Compound & Case & Theory & Remark & ¹⁷O quadrupolar coupling constant C_Q [MHz] & EFG tensor asymmetry \\
\hline
a-InGaZnO4 & O atom (of a hydroxyl; neighbours Ga at 1.88 Å (which has 4 O), Zn at 2.06 Å (5 O); H at 0.992 Å; 0.99 Å from the defect) at interstitial H (charge +1; as a hydroxyl; nearest metals Zn at 2.3 Å, Ga at 2.4 Å, Zn at 2.8 Å, In at 3.0 Å and Ga at 3.1 Å) & LAK on r2SCAN geometries & such values missed their lab check; a learned potential made the glass; the structure isn't a minimum in HSE06; includes a lasting rearrangement of the glass & -4.92 & 0.49 \\